First-principles data

monoclinic Gd3O14SbTi4 [P21] | r2SCAN+U | ΔHf -3.31 eV atom⁻¹
orthorhombic O8Sn3Zr [Pmn21] | Boltzmann equation in r2SCAN | relative coherence contribution to the lattice thermal conductivity at 300 K (BTE, r2SCAN) 5.00 % | lattice thermal conductivity anisotropy ratio κ_max/κ_min at 300 K (BTE, r2SCAN) 1.58 | lowest directional κL at 300 K (r2SCAN, phonon BTE) 21.45 W m⁻¹ K⁻¹ | average phonon linewidth-to-frequency ratio at 300 K from the Boltzmann transport equation with r2SCAN 1.00 % | average lattice thermal conductivity at 300 K from the Boltzmann transport equation with r2SCAN 25.65 W m⁻¹ K⁻¹